nickel iridium chloride (NiIrCl6) [C2, no. 5]
functional: PBE+D3(BJ)
shortest distance from Cl to its first shell of neighbours: 2.330 Å
longest distance from Cl to its first shell of neighbours: 2.348 Å

lanthanum gallium aluminum chloride (La3Ga2Al2Cl) [Cm, no. 8]
functional: PBEsol
shortest distance from Cl to its first shell of neighbours: 2.827 Å
longest distance from Cl to its first shell of neighbours: 3.077 Å

K2SnGeCl6 [Pm, no. 6]
functional: r2SCAN
shortest distance from Cl to its first shell of neighbours: 2.323 Å
longest distance from Cl to its first shell of neighbours: 2.562 Å

aluminum chloride (AlCl3) [C2/m, no. 12]
functional: PBE+D3(BJ)
shortest distance from Cl to its first shell of neighbours: 2.330 Å
longest distance from Cl to its first shell of neighbours: 2.332 Å